Calculated properties

| Formula | Space group | System | Theory | Remark | Result |
|---|---|---|---|---|---|
| baddeleyite-type HfO2 | - | Nb–S defect pair (Nb_Hf–S_O), O site (3 × Hf, 2.04–2.14 Å), q = +1 | r²SCAN | such values missed their lab check | O 1s BE(defective) − BE(pristine), initial state only, 2-atom mean for the lower-valued of 2 kinds of site at 3.4 Å from the defect centre 0.12 eV; initial-state O 1s core-level binding energy shift relative to the pristine crystal for an atom 3.4 Å from the defect center (higher value of 2 inequivalent site types at that distance) 0.21 eV; initial-state O 1s core-level binding-energy shift relative to the perfect crystal (single atom 3.8 Å from the defect center, lower value of the 2 inequivalent sites at that distance) 0.06 eV; initial-state O 1s core-level binding energy shift relative to the pristine crystal for an atom 3.8 Å from the defect center (higher value of 2 inequivalent site types at that distance) 0.22 eV; initial-state shift in O 1s core-electron binding energy (ΔCEBE) from its perfect-crystal value, for a single atom 4.9 Å from the defect center 0.33 eV |
| quartz (SiO2) | P3_221 | F–vacancy defect pair (F_O–V_O), M_tot = 0 μ_B at q = +3, M_tot = 1 μ_B at q = +2, metastable state at q = +3 | r²SCAN | one charge is never the lowest (negative U); the pair isn't bound at some charges; an unsure charge correction; other motions may carry the capture; the carrier changes its orbital on the way; one vibration describes it poorly; from an extrapolated curve; such barriers missed their lab check, and real ones can be far lower | Marcus electron-capture barrier, q = +3 1.43 eV |
| amorphous indium-zinc oxide (1:1 In:Zn) | - | O atom (of a hydroxyl; neighbours Zn at 1.98 Å (which has 3 O), In at 2.30 Å (6 O), Zn at 2.40 Å (5 O); H at 0.991 Å; 0.99 Å from the defect) at interstitial H (charge -1; as a hydroxyl; nearest metals Zn at 2.3 Å, In at 2.5 Å, Zn at 2.5 Å, Zn at 2.7 Å and In at 3.0 Å) | HSE06 on r²SCAN geometries | such values missed their lab check; a learned potential made the glass; it may ionize in a larger cell; metals trap two of the electrons, and in HSE06 such forms are almost never as stable as charge +1; includes a lasting rearrangement of the glass | ¹⁷O quadrupolar coupling constant C_Q 5.45 MHz; EFG asymmetry parameter η 0.65 |
| hydroxylated (0001) surface of α-Al2O3 with a bridging OH density of 15.3 nm⁻² | - | Hf atom (in H2HfO2; bonded to 2 O, and to 3 O of the surface) of the adsorbed product of the step O-H* + O-Hf(OH)3* → (O)2Hf(OH)2* + H2O (earlier: HfCl4 binds at O-H and loses Cl as HCl, then H2O replaces the grafted group's Cl with OH, releasing HCl (three times)), areal coverage of 0.73 per square nanometer | r²SCAN on r²SCAN+rVV10 geometries | the product may have lower forms | screening electrons gained by the adsorbate with the core hole (Bader count, which overstates charge transfer) 0.55 |
| 4H-SiC | P6_3mc | Ga–C defect pair (Ga_Si–C_i), 4H polytype, charge 0, spin 1/2, on the quasi-cubic site of Si, about Cs symmetry, nucleus: C with 4 Si at 1.86 to 1.90 Å, 3.02 Å from the atom with the most spin, mean of 2 alike | HSE | - | ¹³C hyperfine A-tensor eigenvalue closest to zero 9.46 MHz; intermediate-magnitude principal value of the ¹³C hyperfine tensor 9.55 MHz; principal ¹³C hyperfine coupling constant of largest magnitude 15.2 MHz; core-polarization contribution to the ¹³C isotropic hyperfine coupling constant -1.57 MHz |
| SiH3SiH2SiH2 adsorbed on Si-terminated IrSi(011) (axes b < a < c) precovered with 4.4 PF3 per nm² | - | simulation cell of 1.57 nm² in the surface plane | r²SCAN+rVV10//rev-vdW-DF2 | the same calculation in rev-vdW-DF2 missed its lab check on clean surfaces | formation energy relative to SiH4(g) and H2(g) -1.03 eV |
| (10-10) surface of AlN with one NH2 group bonded to each outermost aluminum and one hydrogen atom to each outermost nitrogen | - | band of the antisymmetric Hf-N stretch of NH2 bonded to Hf (mixed with the torsion of NH2 bonded to Al; wag of NH2 bonded to Al; one mode per cell) at the reacting site after the step N-H* + N-Hf(NH2)3* → (N)2Hf(NH2)2* + NH3 (earlier: HfCl4 binds at N-H and loses Cl as HCl, then NH3 replaces the grafted group's Cl with NH2, releasing HCl (three times)), lateral cell size 0.9 nm² | GGA-PBEsol | not checked against measurements; the product may have lower forms | infrared intensity I⊥ (per cell, field perpendicular to the surface plane) 1.2 km/mol |
| (11-22)[1-100] symmetric tilt grain boundary in hcp Ru | - | stretched perpendicular to the GB plane at 0 K, in-plane lattice parameters fixed, bicrystal of 44 sites, 4.7 Å minimum width, GBs 13 Å apart, energy cutoff of 450 eV, strain measured from the undoped bicrystal length, tension taken as positive | GGA-PBEsol | - | normal stress under 0% tensile strain 0.0 GPa; normal stress under 3% tensile strain 16.2 GPa; normal stress under 6% tensile strain 28.4 GPa; normal stress under 9% tensile strain 37.2 GPa; normal stress under 12% tensile strain 40.4 GPa; normal stress under 12.75% tensile strain 40.5 GPa |
| β-Ga2O3 | C2/m | C–Zn defect pair (C_O–Zn_Ga), most stable geometry for each charge state | DD-r²SCAN | the pair may not be bound; not checked against measurements | lowest principal value of the force dipole tensor at defect charge q = -1, Fermi level at the top of the valence band (positive when it dilates the crystal) -2.5 eV; P2 (principal elastic dipole components ordered P1 ≤ P2 ≤ P3, positive = expansive), q = -1, EF = E_VBM 15.9 eV; largest principal elastic dipole component, q = -1, Fermi level referenced to and set at the VBM (positive sign for lattice dilation) 15.9 eV |
| bare, unpassivated (110) GaAs | - | Ga atom (in C4H10Ga; bonded to 2 C, and to 2 As of the surface) of reacted GaEt3 (split into C4H10Ga (on As) and C2H5 (on Ga)), areal coverage of 0.74 per square nanometer | HSE06 ΔSCF on r²SCAN+rVV10 geometries | its lab check passed, but had no case like this; other products may be lower | Ga 2p3/2 relative binding energy (substrate line set to zero) -0.02 eV |
| HfZrO4 | Pc | Ti on Hf's site, net spin 1 μB at charge -1 and 2 μB at charge -2 | HSE | - | mass-weighted atomic displacement between the relaxed -1 and -2 charge states 1.41 amu^½ Å; maximum displacement of any atom between the q = -1 and q = -2 geometries 0.16 Å |
| diamond cubic Si | Fd-3m | Ge on Si's site next to Pt on Si's site, net spin 0 μB at charge +2 and 1 μB at charge +1 | HISS | the pair isn't bound at some charges; from an extrapolated curve; such barriers missed their lab check, and real ones can be far lower | classical barrier for electron capture at charge state +2 (configuration-coordinate diagram) 2.04 eV |